Computed values

Q: What does r2SCAN give for SrAg3As2 in C2/m?
A: The formation enthalpy is -0.45 eV/atom.

Task: estimate the r2SCAN result for Pt9In2Al in P4/mmm.
Answer: density of states at the Fermi level 0.71 per eV per atom

Q: What does r2SCAN+U shifted to the HSE06 gap give for CoAl4B2O10 in P21/c?
A: The lowest photon energy with direct absorption coefficient α_dir ≥ 1 μm⁻¹ is 5.41 eV, the calculated absorption edge offset above Eg is 0.58 eV, the lowest photon energy with direct absorption coefficient α_dir ≥ 10 μm⁻¹ is 7.02 eV, the direct absorption coefficient at 589 nm is 0.00 per μm and the ideal solar cell efficiency for a 0.5 μm thick absorber with direct absorption only is 0.0 %.

Task: estimate the HSE06 result for KCoTiS3 in P21/m.
Answer: calculated energy band gap 0.88 eV